DFT results

Formula; Symmetry; Functional; Mean electron effective mass [m_e]
YCuOS; P4/nmm; r2SCAN; 0.40
C4H8N2O4; Pbca; r2SCAN+rVV10; 3.10
Fr3Li2F5; Fmm2; r2SCAN; 0.42
GaCrV3Se8; R3m; r2SCAN; 0.42
FrMoF4; P4/mbm, tetragonal; r2SCAN+U; 1.00
BiAlO3; C2/c, monoclinic; r2SCAN; 0.33
SrHfO3; Cmcm, orthorhombic; r2SCAN; 0.60
Cs4La3PuTe8; R-3m; r2SCAN+rVV10; 12.00
GdTeCl; P4/nmm, tetragonal; r2SCAN+rVV10; 0.47
CaMg2SbAs; P3m1; r2SCAN+rVV10; 0.38
SrY2S4; Fd-3m, cubic; r2SCAN+rVV10; 0.57
GdErAg2S4; Cmm2, orthorhombic; r2SCAN; 0.59
Eu2OsH6; Fm-3m; r2SCAN; 1.20
TlCuZrS3; Cmcm, orthorhombic; r2SCAN; 0.84
PuSbO4(OH)2; P-1, triclinic; r2SCAN; 5.10
PbMgIn2Br6; R3, rhombohedral; r2SCAN+rVV10; 0.93